First-principles data

With DFT (r2SCAN), we obtain for HfSiSe (P4/nmm) (+2% biaxial strain in the (001) plane) a mean in-plane stress, positive in tension of 4.221 GPa. Calculations on copper metavanadate (P-1) (-1.5% (010) biaxial strain) with DFT (PBEsol) (remark: doubtful) yield a mean in-plane stress, positive in tension of -1.608 GPa. With DFT (PBEsol), we obtain for BaSrZr2O6 (P4/mmm) (+3.6% biaxial strain in (001), no Poisson relaxation) a mean in-plane stress, positive in tension of 11.93 GPa. Calculations on HfZr3O8 (Pmm2) (+3% (001) biaxial strain) with DFT (PBE) yield a mean in-plane stress, positive in tension of 14.77 GPa. With DFT (PBEsol), we obtain for Cu2CoSiS4 (I-42m) (-0.8% biaxial strain in the (001) plane) (remark: doubtful) a mean in-plane stress, positive in tension of -0.955 GPa. Calculations on α-silicon nitride (-1% (0001) biaxial strain) with DFT (PBE) yield a mean in-plane stress, positive in tension of -4.790 GPa. With DFT (PBE), we obtain for Ag11CuSn4 (Pmm2) (-1.2% biaxial strain in the (001) plane) a mean in-plane stress, positive in tension of -1.448 GPa. With DFT (PBE), we obtain for m-hafnia (-2% (001) biaxial strain) a mean in-plane stress, positive in tension of -8.414 GPa. With DFT (PBEsol), we obtain for moissanite-6H (silicon carbide) (+2.4% (11-20) biaxial strain) a mean in-plane stress, positive in tension of 12.32 GPa. Calculations on CrWN2 (P-6m2) (-1.5% biaxial strain in (0001), no Poisson relaxation) with DFT (PBEsol) (remark: doubtful) yield a mean in-plane stress, positive in tension of -13.50 GPa. With DFT (PBEsol), we obtain for GeSi2N4 (P21/m) (-2.4% biaxial strain in the (001) plane) a mean in-plane stress, positive in tension of -10.49 GPa. With DFT (PBEsol), we obtain for BaGa2As2 (P2_1/c) (-3% (010) biaxial strain) a mean in-plane stress, positive in tension of -3.042 GPa.